Calculated properties

Compound  Symmetry  Case  Functional  Remark  Result
Ta$_{11}$Ru  Immm, #71  (001) surface plane, film 13.7 angstroms in thickness  r²SCAN  -  density of states within about 0.2 eV of the Fermi energy 1.035 states/eV per atom
Hf$_{4}$Ni$_{4}$BiSb$_{3}$  Fmm2, #42  -  r²SCAN  doubtful: it includes the strain energy of another functional's geometry  ΔE$_{f}$ -0.43 eV atom⁻¹
Sc3NiGa2Al3  P31m  Cu substituting for Ga, 1 in 6  r2SCAN+SOC  -  substitutional energy 0.82 eV
Mo$_{2}$Ru$_{5}$Co  P4/mmm, #123  -  PBEsol  -  V/N 13.4 Å3/atom
WAu$_{4}$  I4/m, #87  -  PBEsol  -  calculated band gap E$_{g}$ 0.00 eV
La$_{3}$Pt$_{2}$CuIn$_{3}$  P-62m, #189  (10-10) surface plane, film 20.0 angstroms in thickness  r2SCAN+SOC  -  density of states within about 0.2 eV of the Fermi energy 0.637 states/eV per atom
ordered Mg$_{0.5}$Cd$_{0.5}$Se  Pmc2$_{1}$, #26  -  PBEsol  -  lattice parameter a 4.268 Å; lattice parameter b 7.349 Å; lattice parameter c 6.918 Å
CdSnS2  P63mc  (11-20) surface, 4.0 Å film  r2SCAN+SOC  doubtful: it includes the strain energy of another functional's geometry  surface energy 0.21 J/m²
PdAl  P213  (110) surface, 10.3 Å film  optB88-vdW  -  electron work function 4.60 eV
YSc2N3  Cmcm  S substituting for N (next to 4 Sc and 1 Y), 1 in 18  PBEsol  -  substitutional energy 0.84 eV
FeCoNi$_{2}$  P-3m1, #164  (11-20) surface plane, film 6.2 angstroms in thickness  r2SCAN+rVV10  doubtful: it includes the strain energy of another functional's geometry  surface energy 2.76 J/m²
TlCdBr3  Pnma  (001) surface, 15.2 Å film  HSE06  -  calculated band gap E$_{g}$ 3.71 eV
Y4CoCu3  Pmm2  Fe substituting for Cu (site 3 of 3), 1 in 12  PBEsol  -  density of states within about 0.4 eV of the Fermi energy 0.852 states/eV per atom
K$_{2}$N$_{2}$Cl  -  (010) film, ≈8-Å-thick layer with the outermost K substituted by Na, indices in the ordered crystal's lattice basis  PBEsol  -  electron work function 2.01 eV
PtAu5Ag4  P4/mmm  -  r²SCAN  -  V/N 17.1 Å3/atom
CoCu$_{2}$Al  C2/m, #12  (010) surface plane, film 8.1 angstroms in thickness  BEEF-vdW  -  net magnetic moment μ 0.26 μB/atom